Computed values

Formula & System & Functional & Remark & Lattice constant along the shortest axis [angstrom] & Median of the lattice constants a, b and c [angstrom] & Largest unit cell length [angstrom] & Cell volume per formula unit [Å³] & Greatest distance of any atom from its ideal site [angstrom] \\
\hline
α-PbO2-type TiO2 with 1 Gd for Ti and 1 Ta for Ti in 16 formula units & lowest arrangement found, stress-free, space group P1 & r2SCAN+rVV10 & not checked against measurements; the α-PbO2-type cell is partly reconstructed; the α-PbO2-type cell's phonons weren't tested & 4.606 & 4.937 & 5.525 & 31.41 & 0.40 \\